{"formula": "single W atom on free-standing ML h-BN with an N-rich 5-7 tilt grain boundary (N-N bonds, misorientation 21.8°)", "case": "TS for passing through the sheet", "xc": "r2SCAN+rVV10", "remark": "the highest hop lies on one face, not in the crossing", "z coordinate relative to the sheet's mid-plane [Å]": 2.22, "q_Bader(W) [e]": 0.47, "m_Hirshfeld(W) [μB]": 3.94, "total spin moment of the cell [μB]": 4, "closest W–N distance [Å]": 1.98, "closest W–B distance [Å]": 2.45}
{"formula": "InGaZnO4", "sg": "P2/m", "case": "Ti-for-Ga substitution (TiGa), Ga and Zn ordered in rows, charge +1, atom: O with 1 Ti at 1.81 Å and 2 Zn at 2.00 Å, 1.8 Å from the defect", "xc": "r2SCAN ΔSCF", "remark": "such values missed their lab check", "oxygen 1s core-electron binding energy minus its value at the same site in the defect-free lattice [eV]": 0.45, "O 1s core-level shift with respect to the site-averaged pristine bulk value [eV]": 0.52, "initial-state contribution to the O 1s core-level shift relative to the same site in the perfect crystal [eV]": 0.67, "final-state contribution to the O 1s core-level shift relative to the same site in the perfect crystal [eV]": -0.22}
{"formula": "GaAs", "case": "arsenic–gallium divacancy (VAs–VGa), charge +1, spin 1/2, about Cs symmetry, nucleus: Ga with 4 As at 2.41 to 2.51 Å, 4.6 Å from the atom with the most spin, mean of 2 alike", "xc": "HSE06", "remark": "sensitive to the k-mesh; rough, as it's sensitive to the k-mesh; the isotropic part lacks core polarization", "smallest-magnitude principal value of the ⁶⁹Ga hyperfine tensor [MHz]": -16.4, "⁶⁹Ga A-tensor eigenvalue of intermediate magnitude [MHz]": -16.7, "principal value of A(⁶⁹Ga) with the greatest magnitude [MHz]": -17.8}
{"formula": "OsAl", "sg": "Pm-3m", "case": "nitrogen trapped by the osmium vacancy, N coordinated by 2 Al and 3 Os, vacancy formation energy included, N referenced to N2 gas and removed Os to elemental Os", "xc": "RPBE on rescaled r2SCAN geometries", "remark": "not checked against measurements", "dissolution energy neglecting zero-point vibrations [eV]": 2.18, "ΔE_sol (with r2SCAN ZPE correction) [eV]": 2.21}
{"formula": "O adatom layer on the NiSi (010) facet with mixed nickel/silicon termination (axis convention b < a < c)", "case": "slab area 1.16 × 10⁻¹⁴ cm² per cell", "xc": "optB88-vdW//rev-vdW-DF2", "remark": "not checked against measurements; the surface itself rearranges", "adsorbate formation energy averaged over the layer, 6.9 nm⁻², with the chemical potential set by O2(g) [eV]": -3.69, "adsorbate formation energy averaged over the layer, 10.4 nm⁻², with the chemical potential set by O2(g) [eV]": -3.65, "adsorbate formation energy averaged over the layer, 11.3 nm⁻², with the chemical potential set by O2(g) [eV]": -3.59, "adsorbate formation energy averaged over the layer, 12.1 nm⁻², with the chemical potential set by O2(g) [eV]": -3.54, "adsorbate formation energy averaged over the layer, 13.9 nm⁻², with the chemical potential set by O2(g) [eV]": -3.45}
{"formula": "Au", "sg": "Fm-3m", "case": "Ge solute–vacancy exchange jump into a neighboring Au site, migration path of 2.92 Å, initial-to-final site vector (0, 0.5, 0.5) in crystal coordinates", "xc": "PBEsol + a wind-force scattering model", "remark": "the same calculation in r2SCAN missed its lab check", "K (= Z*w·ρ, j ∥ jump direction, negative along the electron flow) [μΩ·cm]": -353}
{"formula": "substrate-free HfO2 film 2 cation layers thick, cut parallel to the (001) plane of the tetragonal P42/nmc crystal", "case": "indexed to lattice parameters 3.6, 3.6 and 5.2 Å, clean slab with relaxed in-plane lattice vectors, no symmetry breaking allowed, areas of the bulk-truncated slab", "xc": "r2SCAN on r2SCAN+rVV10 geometries", "remark": "not checked against measurements; keeps its phase only while its symmetry is held", "specific surface energy (mean of both faces) [J m-2]": 0.76, "ΔE_tot w.r.t. the bulk P21/c phase [meV per cation]": 753.1, "size of the vacuum-level shift from one face to the other [eV]": 0.00}
{"formula": "rutile SnO2", "case": "F–vacancy defect pair (FO–VO), most stable geometry for each charge state", "xc": "r2SCAN", "remark": "the pair may not be bound; not checked against measurements", "relaxation volume of the defect with charge +3, electron chemical potential at the VBM [Å3]": 2.1, "charge-state +3 relaxation volume, Fermi level pinned to the conduction band edge [Å3]": 27.8, "strain derivative of the defect formation energy, dE_f/dε, for biaxial tension in the (001) plane, q = +3, EF at the VBM [meV/%]": 42, "rate of change of the formation energy with uniaxial-stress tensile strain along [100], q = +3, Fermi energy at the valence band edge, lowest value over orientations [meV/%]": 6, "max. dE_f/dε over orientations (uniaxial stress ∥ [100], tensile ε > 0, q = +3, EF = E_VBM) [meV/%]": 11}
{"formula": "Rh single atom on defective free-standing 1H-TaS2 monolayer with one missing Ta atom", "case": "at its adsorption site", "xc": "rev-vdW-DF2", "remark": "the same calculation in r2SCAN+rVV10 missed its lab check", "out-of-plane distance from the center plane of the sheet [Å]": 2.14}
{"formula": "amorphous In2O3", "case": "O atom (bonded to 4 In; 3.54 Å from the defect) at interstitial H (charge -1; as a hydroxyl; nearest metals In at 2.7 Å, In at 2.7 Å, In at 2.8 Å, In at 3.0 Å and In at 3.1 Å)", "xc": "r2SCAN", "remark": "such values missed their lab check; a learned potential made the glass; it may ionize in a larger cell; metals trap two of the electrons, and in HSE06 such forms are almost never as stable as charge +1", "nuclear quadrupole coupling constant C_Q of ¹⁷O [MHz]": 2.29, "quadrupole asymmetry parameter η": 0.73}
{"formula": "Fe(NH2OH)(H2O)5²⁺ (aq)", "case": "octahedral, quintet, ligand bound by 1 O on N, protonated at amine N; ligand, in any protonation state: hydroxylamine", "xc": "ωB97M-V/SMD//B3LYP-D4 with no outer waters", "highest occupied orbital eigenvalue εH [eV]": -8.766, "lowest unoccupied MO energy (orbital may be spatially diffuse) [eV]": 0.371, "implicit solvation energy [kJ mol⁻¹]": -876.1, "μ about the COM [D]": 5.25}
{"formula": "the aqueous cleavage of the Ge-Si bond of Ge(SiH3)(OH)2-SiH3 (a cluster model of SiGe) by OH⁻ with N(CH3)4⁺", "case": "3 further explicit waters, etchant at 1 mol/L, its parts already together, associative path", "xc": "ωB97M-V/SMD//B3LYP-D4", "remark": "this method missed its lab check", "complexation free energy at 25 °C (reactant complex minus separated reactants) [kJ mol⁻¹]": -0.6, "G(TS1) − ΣG(isolated reactants) at 25 °C (Ge–O bond formation and 2 H transfers) [kJ mol⁻¹]": 30.2, "Gibbs energy change from the separated reactants to the first intermediate (adduct) at 25 °C [kJ mol⁻¹]": 13.6, "Gibbs energy of the Ge–Si cleavage transition state (TS2) at 25 °C measured from the reactants at infinite separation [kJ mol⁻¹]": 61.9, "free energy of intermediate 2, with the bond cleaved and a new group on the centre, relative to the isolated reactants at 25 °C [kJ mol⁻¹]": 53.7, "TS3 free energy referenced to the free reactants (H transfer, 25 °C) [kJ mol⁻¹]": 67.5}
{"formula": "GaMe3 adsorbed on fluorinated rutile TiO2(110), with 5.2 terminal F and 5.2 bridging F per nm²", "case": "coverage 0.87 per nm², reacted: split into GaCH3 (on F and O) and C2H6 (unbound), 2 Ga-C bonds opened and 1 C-C bond formed", "xc": "HSE06-D3//r2SCAN+rVV10", "remark": "not checked against measurements; depends on the slab's thickness; the surface is metastable, as it has a lower form; other products may be lower", "ΔE_ads, reactive, from the gas phase (exothermic < 0) [eV]": -2.69}
{"formula": "gaseous Ga(C5Me5)", "case": "name: (pentamethylcyclopentadienyl)gallium", "xc": "ωB97X-D3(BJ)", "zero-point energy [eV]": 6.066}
{"formula": "the gas-phase dissociative electron attachment e⁻ + WO2I → WO2⁻ + I", "xc": "ωB97M-V//ωB97X-D3(BJ)", "remark": "not checked against measurements; includes a large, rough spin-orbit shift", "thermodynamic threshold energy at 0 K [eV]": 1.16}
{"formula": "tetragonal (P42/nmc) phase of Hf0.5Zr0.5O2 doped with Y on 12.5% of cation sites, with 3.12% of the O sites vacant for charge compensation", "case": "coherent with the (001) plane of the polar phase at 0% biaxial strain, in its own most stable orientation, one SQS supercell (Hf14Zr14Y4O62)", "xc": "r2SCAN+rVV10", "remark": "not checked against measurements; the tetragonal cell is distorted, and is tetragonal only on average", "one third of the trace of the optical dielectric tensor": 4.75}